First-principles data

Task: estimate the PBEsol result for Ir3NiAu in P2/c (superlattice period 2 + 2) (remark: doubtful).
Answer: net magnetization 0.00 μ_B/atom

Task: estimate the PBEsol result for MgHgCd2Se4 in P222_1 (superlattice period 2 + 2).
Answer: enthalpy of formation -0.62 eV atom⁻¹

Q: What does SevenNet-0 (machine-learned potential) give for Ba2Mg4Au2ZnCd in P4mm (1 + 1 superlattice) (remark: doubtful: it relaxed to a cell whose proportions differ from the given one's by over 8%)?
A: The enthalpy of formation is -0.42 eV atom⁻¹.

Task: estimate the r²SCAN result for Zr2Ta2FeCo in P42_12 (superlattice period 1 + 1).
Answer: theoretical density 10.94 g/cm3, mean nearest-neighbor separation 2.597 Å, lattice parameter along the a axis 6.131 Å, lattice parameter c 5.325 Å, mean bond length at the Ta site for 15-fold coordination 3.050 Å and mean bond length at the Zr site for 15-fold coordination 3.067 Å

Q: What does PBEsol give for Fe3Pt4Ni in I4/mmm?
A: The cell volume per atom is 13.3 Å^3/atom.

Task: estimate the r2SCAN+D3(BJ) result for a 2D form of NbSeTe (remark: doubtful).
Answer: work function φ 5.16 eV

Task: estimate the SevenNet-0 (machine-learned potential) result for TiPtSi2 in Cmcm (remark: doubtful: it relaxed to a cell whose proportions differ from the given one's by over 8%).
Answer: cell volume per atom 15.9 Å^3/atom

Q: What does PET-OMat-S (machine-learned potential) give for Ti2Pb in Cmcm?
A: The cell volume per atom is 19.4 Å^3/atom.

Q: What does PBEsol give for Sr2SiGeO6 in Pmma (superlattice period 2 + 2)?
A: The electron band mass is 0.25 m_0.

Q: What does LDA give for InSb2 in P6/mmm?
A: The enthalpy of formation is 0.10 eV atom⁻¹.

Q: What does PBEsol give for Ti6NbMoCu4 in Pmmm (superlattice period 2 + 2)?
A: The net magnetization is 0.11 μ_B/atom.

Task: estimate the DD-RSH-CAM result for KBaP in F-43m.
Answer: calculated Eg 2.11 eV

Q: What does r²SCAN give for SrNi3 in R-3m?
A: The electronic density of states near the Fermi level (within about 0.4 eV) is 1.093 states/eV per atom.

Q: What does PBEsol give for LaZnAlGaGe in P4mm (superlattice period 2 + 2)?
A: The enthalpy of formation is -0.48 eV atom⁻¹.

Task: estimate the r²SCAN result for LaAuCuSn2 in P4/nmm.
Answer: calculated Eg 0.00 eV

Task: estimate the PBEsol+DMFT result for SrMgNi2Si2 in P-3m1.
Answer: maximum dynamically screened moment of a d shell in the paramagnetic state 0.034 Bohr magnetons, largest instantaneous d-shell moment m_inst 0.935 Bohr magnetons and ratio of the quasiparticle effective mass to the band mass 1.105

Task: estimate the PBEsol result for TlSb2 in P6/mmm.
Answer: electronic density of states near the Fermi level (within about 0.4 eV) 0.492 states/eV per atom

Task: estimate the PBEsol+DMFT result for HfTiGe2O8 in I-4 (superlattice period 1 + 1).
Answer: maximum dynamically screened moment of a d shell in the paramagnetic state 0.047 Bohr magnetons and largest instantaneous d-shell moment m_inst 1.149 Bohr magnetons

Task: estimate the r²SCAN result for RbScSeS in Pm (superlattice period 1 + 1).
Answer: electron band mass 0.78 m_0

Q: What does r²SCAN give for TiCo2Al2 in R3m?
A: The electronic density of states near the Fermi level (within about 0.4 eV) is 0.826 states/eV per atom, the degree of spin polarisation around EF is -26.71 % and the largest single-site spin moment (m_max) is 1.070 Bohr magnetons.

Task: estimate the HSE06 result for ordered Nb3Te0.5S0.5 in F4_132 (superlattice period 2 + 2).
Answer: cell volume per atom 16.9 Å^3/atom

Task: estimate the PET-OMAD-S (machine-learned potential) result for Hf2Zr2C in P4/mmm (superlattice period 3 + 3).
Answer: cell volume per atom 18.7 Å^3/atom

Q: What does r²SCAN give for Fe3Co3Pt2 in Pmm2 (superlattice period 1 + 1) (remark: doubtful: it includes the strain energy of another functional's geometry)?
A: The enthalpy of formation is -0.08 eV atom⁻¹.

Q: What does rMGGAC give for Cs3Rb3TeSe5 in P31m (superlattice period 1 + 1)?
A: The median ħω of optical transitions is 6.710 eV.